Calculated properties

formula	case	method	remark	result
V_O–2H complex near the interface of a-Al2O3 on a-InGaZnO4	6.6 Å into the amorphous InGaZnO4 from interface 2	TASK	one site in one model; the glass itself may hold the carrier; the passivant doesn't stay bonded at the defect; a nearby site is lower; a lower state of another sort isn't counted; includes a wider rearrangement of the stack; an unsure charge correction; the same calculation in HSE06 missed its lab check	Et − Ev (+4/+2), a-InGaZnO4 1.71 eV
extra H atom at an interstitial site near the amorphous SiO2/amorphous InGaZnO4 interface	1.0 Å into the amorphous InGaZnO4 from interface 1, bonded to 1 O at charge +1, bonded to 2 Ga at charge -1	r²SCAN	one site in one model; a metastable level in HSE06; the glass itself may hold the carrier; the same calculation in HSE06 missed its lab check	Et − Ev (0/-1), a-InGaZnO4 0.84 eV
Sn on Ga's site with added H near the interface of amorphous HfO2 on amorphous InGaZnO4	6.2 Å into the amorphous InGaZnO4 from interface 1	HISS	one site in one model; one charge is only metastable; the glass itself may hold the carrier; the same calculation in HSE06 missed its lab check	Et − Ev (+2/+1), a-InGaZnO4 4.42 eV; Et − Ev (+2/0), a-InGaZnO4 3.62 eV